{"compound": "diamond cubic Si", "system": "Zn_i center, charge +1, spin 1/2, about Td symmetry, nucleus: Zn with 10 Si at 2.47 to 2.77 Å, part of the defect and with the most spin", "method": "PBEsol on HSE06 geometries", "remark": "probably depends on the cell's size; the isotropic part lacks core polarization", "⁶⁷Zn Fermi contact parameter a [MHz]": 603, "b(⁶⁷Zn) (hyperfine convention A∥ = a + 2b) [MHz]": 0.00}
{"compound": "HF/MgO(100) (5.7 molecules nm⁻² adsorbed on the clean surface)", "system": "1.41 nm² supercell", "method": "r2SCAN+rVV10", "remark": "a rebuilt layer, which a real surface needn't reach; from a provisional projection", "⟨ICOHP⟩ of intact O–Mg back bonds, before modification, surface O sites taking up 1 added H [eV]": -1.47, "back-bond strength as mean ICOHP after modification, intact O–Mg bonds of surface O bonded to 1 added H [eV]": -1.43}
{"compound": "SiH⁺ + CF3 + 2e⁻ channel in electron ionization of gas-phase SiH(CF3)", "method": "PBE0-D3(BJ)//ωB97X-D3(BJ)", "remark": "not checked against measurements", "thermochemical onset at 0 K [eV]": 10.92}
{"compound": "Sr-doped m-ZrO2 (P21/c), 6.25 cat% Sr, with 3.12% compensating O vacancies", "system": "polar-phase (001) in-plane lattice, ε∥ = 0%, this phase in its lowest-energy epitaxial orientation, single quasirandom Zr30Sr2O62 supercell", "method": "r2SCAN+rVV10", "V per cation [Å3]": 35.30, "average in-plane stress (positive = tensile, negative = compressive) [GPa]": -1.0}
{"compound": "a-InGaZnO4 cooled at a rate of 270 × 10¹² K/s", "system": "In atom (bonded to 6 O; 2.73 Å from the defect) at interstitial H (charge -1; as H on metal; nearest metals Ga at 1.7 Å, In at 2.0 Å, In at 2.7 Å, Ga at 3.1 Å and Ga at 3.1 Å)", "method": "HSE06 on r2SCAN geometries", "remark": "such values missed their lab check, which had only other elements; a learned potential made the glass; usually not the lowest form at this charge", "quadrupole coupling constant C_Q of ¹¹⁵In [MHz]": 158}
{"compound": "Si2Cl6 on hydroxylated α-cristobalite SiO2(101) with 4.9 Q3 silanols per nm²", "system": "adsorbed without dissociation, 0.61/nm²", "method": "r2SCAN+rVV10", "remark": "this method missed its lab check", "adsorption energy, negative when adsorption is favourable [eV]": -0.60}
{"compound": "amorphous Si36O75H6 cell representing SiO2 with one OH per six silicon atoms", "system": "one HF molecule, deepest energy well in a single cell, centered 2.06 Å from the closest atom of the undisturbed matrix, with a closest contact of 1.59 Å between H and O", "method": "PBE0-D3(BJ) on r2SCAN+rVV10 geometries", "remark": "not checked against measurements; the glass is a bond-switching model", "energy of solution from the gas phase (negative if energetically favourable) [eV]": -0.61}
{"compound": "hexagonal Ru", "space_group": "No. 194", "system": "freestanding 1.71 nm (0001) film, 8 layers of atoms, upper face decorated with ordered oxygen adatoms (7.9 nm⁻²), J ∥ [11-20], T = 300 K, decomposed by projected weight in spheres around the atoms", "method": "r²SCAN", "ballistic conductance projected onto the O adsorbate, normalized to the total [%]": 0.9, "fraction of the ballistic conductance carried by layer 1 from the top [%]": 13.5, "fraction of the ballistic conductance carried by layer 2 from the top [%]": 12.4, "fraction of the ballistic conductance carried by layer 3 from the top [%]": 10.2, "fraction of the ballistic conductance carried by layer 4 from the top [%]": 11.9, "fraction of the ballistic conductance carried by layer 5 from the top [%]": 11.7}